compound & system & theory & remark & ¹¹⁵In C_Q [MHz] \\
\hline
amorphous phase of InGaZnO₄ (270 K/ps quench) & In atom (bonded to 5 O; 3.70 Å from the defect) at an O vacancy (charge 0; the missing O was bonded to 2 In and 2 Zn; nearest metals Zn at 1.5 Å, Zn at 1.9 Å, In at 1.9 Å, In at 2.4 Å and Ga at 3.5 Å) & HSE06 on r2SCAN geometries & such values missed their lab check, which had only other elements; a learned potential made the glass & -270 \\